First-principles data

Calculations on a (3 3 1) slab of Nb3Cr3C (niobium chromium carbide) (Fd-3m, cubic) (treated as non-magnetic) with r²SCAN yield a surface energy σ of 3.09 J m⁻².

With GGA-PBEsol, we obtain for Ta2ReC2 (tantalum rhenium carbide) (I4/mmm, tetragonal) a mass density of 16.05 g/cm^3, an E_hull (compound itself excluded from the hull) of 120 meV/atom and a density of states at the Fermi energy of 0.57 per eV per atom.

Calculations on the (201) surface of TiCu2Au (Pmmn) with r²SCAN yield a surface energy σ of 1.59 J m⁻².

With r²SCAN, we obtain for Y4Si7 (yttrium silicide) (C2, monoclinic) (treated as non-magnetic) a volume of 19.7 A^3/atom.